DFT results

Nb2Tl4S11 (P-1, #2)
functional: rVV10
calculated energy band gap: 1.12 eV

zinc-blende BP
functional: HSE06
calculated energy band gap: 1.95 eV
experiment: band gap 2.0 eV (zinc blende)

Sr(OH)2 (Pnma)
functional: optB88-vdW
calculated energy band gap: 4.15 eV

spinel Ga2ZnO4 (Fd-3m, #227), at the r2SCAN geometry
functional: HSE06
calculated energy band gap: 4.38 eV